{"compound": "ordered Mg₀.₅Cd₀.₅S₀.₅Se₀.₅ (100) surface", "space_group": "Pmn2₁", "system": "10.4 Å film", "method": "DFT (LDA)", "ionization energy [eV]": 6.1}
{"compound": "AgHg₂BSe₄ (100) surface", "space_group": "I4̄", "system": "14.4 Å film", "method": "HSE12", "ionization energy [eV]": 6.1}